Computed values

[BEEF-vdW] Y8PSe4S3 (No. 166), neutral S monovacancy, 32-atom supercell, elemental reference states (remark: doubtful: it includes the strain energy of another functional's geometry): defect formation enthalpy ΔHf = 4.4 eV
[r²SCAN+SOC] Nb2Ge (No. 140), neutral Ge monovacancy, niobium-rich, 24 atoms/cell (remark: doubtful: it includes the strain energy of another functional's geometry): defect formation enthalpy ΔHf = 1.5 eV
[DFT-LDA] ZrNbRu2 (P4/mmm), neutral Nb-on-Ru antisite, 32-atom cell, from the pure elements (remark: doubtful: it includes the strain energy of another functional's geometry): defect formation enthalpy ΔHf = -0.3 eV
[OFR2] Zr6C3N2 (No. 12), neutral N monovacancy, 33-atom supercell, elemental reference states (remark: doubtful: it includes the strain energy of another functional's geometry): defect formation enthalpy ΔHf = 4.0 eV
[r2SCAN meta-GGA] Ga6AlN7 (No. 8), neutral native N interstitial, 28-atom supercell, elemental reference states: defect formation enthalpy ΔHf = 4.6 eV
[HSE06 hybrid DFT] MgCd5Se2Te4 (No. 156), neutral Cd monovacancy (site 5 of 5), 36-atom supercell, elemental reference states (remark: doubtful: it includes the strain energy of another functional's geometry): defect formation enthalpy ΔHf = 4.2 eV
[MS2] HfOsP (P31m), neutral Os-on-Hf antisite, 27-atom cell, from the pure elements (remark: doubtful: it includes the strain energy of another functional's geometry): defect formation enthalpy ΔHf = 3.4 eV
[DFT (PBEsol)] CuF3 (No. 182), neutral F monovacancy, copper-rich, 24 atoms/cell: defect formation enthalpy ΔHf = -1.0 eV
[HSE06 hybrid DFT] YPd8Cu4 (No. 12), neutral Pd monovacancy (14-fold site), 26-atom supercell, elemental reference states (remark: doubtful: it includes the strain energy of another functional's geometry): defect formation enthalpy ΔHf = 1.5 eV
[DFT (PBEsol)] HfZrIr4Zn2 (P4/mmm), neutral Hf-on-Zr antisite, 32-atom cell, from the pure elements: defect formation enthalpy ΔHf = -0.2 eV
[r2SCAN meta-GGA] ScRh2NiB (No. 123), neutral Ni monovacancy, 30-atom supercell, elemental reference states: defect formation enthalpy ΔHf = 0.9 eV
[DFT (PBEsol)] Ir5Ge7 (No. 107), neutral Ge-on-Ir antisite (10-fold site), germanium-rich, 36 atoms/cell: defect formation enthalpy ΔHf = 0.4 eV
[HSE06 hybrid DFT] In5NP4 (No. 82), neutral In monovacancy (next to 1 N), 30-atom supercell, elemental reference states (remark: doubtful: it includes the strain energy of another functional's geometry): defect formation enthalpy ΔHf = 3.7 eV
[MS-B86bl] NbW2S3Se3 (No. 156), neutral W monovacancy (site 2 of 2), 36-atom supercell, elemental reference states (remark: doubtful: it includes the strain energy of another functional's geometry): defect formation enthalpy ΔHf = 5.2 eV
[MACE-MPA-0 (machine-learned potential)] UFe3B2 (No. 191), neutral Fe monovacancy, 36-atom supercell, elemental reference states: defect formation enthalpy ΔHf = 2.2 eV
[TM] MgHfFe4 (No. 216), neutral Fe-on-Hf antisite, 24-atom supercell, elemental reference states (remark: doubtful: it includes the strain energy of another functional's geometry): defect formation enthalpy ΔHf = 2.0 eV
[GAM] SrCa3Pt (No. 221), neutral Sr monovacancy, 40-atom supercell, elemental reference states (remark: doubtful: it includes the strain energy of another functional's geometry): defect formation enthalpy ΔHf = 1.7 eV
[r2SCAN meta-GGA] In2Ga2Al3N7 (No. 8), neutral Ga-on-Al antisite (site 1 of 3), 28-atom supercell, elemental reference states: defect formation enthalpy ΔHf = 2.0 eV
[DFT (PBEsol)] MgZrPd (No. 157), neutral Pd monovacancy (9-fold site), 27-atom supercell, elemental reference states: defect formation enthalpy ΔHf = 2.9 eV
[r2SCAN meta-GGA] Sc4SiSe3 (I4/mmm), neutral Si vacancy, 32-atom cell, from the pure elements: defect formation enthalpy ΔHf = 2.6 eV
[r2SCAN meta-GGA] AlB2N3 (No. 6), neutral N monovacancy (site 2 of 6), 48-atom supercell, elemental reference states: defect formation enthalpy ΔHf = 5.5 eV
[DFT (PBEsol)] Mn3Cu3Se8 (No. 166), neutral Mn-on-Cu antisite (4-fold site), 28-atom supercell, elemental reference states: defect formation enthalpy ΔHf = 0.3 eV
[r²SCAN+SOC] Ta3TiVC5 (I4mm), neutral Ta vacancy (site 3 of 3), 50-atom cell, from the pure elements: defect formation enthalpy ΔHf = 4.2 eV
[r²SCAN+rVV10+SOC] Zr3Ta2AlC2 (No. 156), neutral Ta monovacancy (site 1 of 2), 32-atom supercell, elemental reference states: defect formation enthalpy ΔHf = 3.6 eV
[SevenNet-l3i5 (machine-learned potential)] Hf2SSe3 (No. 156), neutral Se monovacancy (site 2 of 3), 24-atom supercell, elemental reference states (remark: doubtful: it includes the strain energy of another functional's geometry): defect formation enthalpy ΔHf = 3.0 eV
[r2SCAN meta-GGA] Mo2Si3C5 (Cm), neutral H interstitial, 30-atom cell, from the pure elements: defect formation enthalpy ΔHf = 0.7 eV
[DFT-LDA] CaMgLaAg (P4mm), neutral La vacancy, 32-atom cell, from the pure elements (remark: doubtful: it includes the strain energy of another functional's geometry): defect formation enthalpy ΔHf = 1.5 eV
[r²SCAN+SOC] TaRhCu2 (No. 119), neutral Cu monovacancy (site 1 of 2), 36-atom supercell, elemental reference states (remark: doubtful: it includes the strain energy of another functional's geometry): defect formation enthalpy ΔHf = 0.9 eV
[MACE-MPA-0 (machine-learned potential)] TiTe2 (R-3m), neutral Te-on-Ti antisite, 36-atom cell, Ti-rich (remark: doubtful: it includes the strain energy of another functional's geometry): defect formation enthalpy ΔHf = 3.8 eV
[SOGGA] CaLa2CBi (No. 123), neutral Bi monovacancy, 30-atom supercell, elemental reference states (remark: doubtful: it includes the strain energy of another functional's geometry): defect formation enthalpy ΔHf = 4.2 eV
[r2SCAN meta-GGA] Pt5Pd7 (Cm), neutral Pt vacancy (site 2 of 5), 36-atom cell, Pd-rich: defect formation enthalpy ΔHf = 1.0 eV
[r2SCAN meta-GGA] Ti2TaNbC4 (No. 166), neutral Ti monovacancy, 32-atom supercell, elemental reference states: defect formation enthalpy ΔHf = 6.7 eV